HSE06-D3(BJ)//r2SCAN+rVV10 gives MoCl5 adsorbed on a full inhibitor layer of acetic acid (bound by AcOH + NH2* → C2H3O2* + NH3; 4.3 per nm²), less one molecule per cell, on amorphous Si<sub>3</sub>N<sub>4</sub> film surface with NH<sub>2</sub> and NH site densities of 4.3 and 4.3 nm⁻², respectively (1.16 nm² cell) (remark: not checked against measurements; one patch of a glass that a learned potential made; the slab has a lower form) an adsorption energy for molecular (undissociated) adsorption, negative if favourable of -1.32 eV.
r2SCAN+rVV10 gives the reaction Ru(chd)(CO)3 → Ru(chd)(CO)2* + CO* (Ru(chd)(CO)3 = tricarbonyl(1,3-cyclohexadiene)ruthenium) at a full inhibitor layer of pyridine (bound by pyridine → C5H4N* + ½ H2; 4.5 per nm²) on TiN (100), bare (1.78 nm² cell) (remark: not checked against measurements; a higher saddle may lie on the way; from a constrained structure, not a true saddle) a TS energy relative to separated reactants of 1.68 eV and an inhibitor-induced shift in transition-state energy (inhibited minus uninhibited surface, each at its best site) of 2.61 eV.